Crystal & System & Theory & Remark & Result \\
\hline
Mg-Y-Ni compound Mg$_{2}$YNi & (001) surface slab, ca. 12 Å thick, in the ordered crystal's own setting, outermost Mg sites occupied by In & DFT-LDA & - & density of states within about 0.2 eV of the Fermi energy 0.776 states/eV per atom \\
spinel GeCu$_{2}$O$_{4}$ & Mn$_{\mathrm{Cu}}$, sublattice concentration 1/8 & DFT (PBEsol) & not the ground state; doubtful: it relaxed to a cell whose proportions differ from the given one's by over 8% & density of states within about 0.4 eV of the Fermi energy 0.249 states/eV per atom; electron spin polarization in an energy window around E$_{F}$ -48.30 %; net spin magnetic moment per cell 9.945 μ_B; largest single-site spin moment (m$_{max}$) 3.275 μ_B \\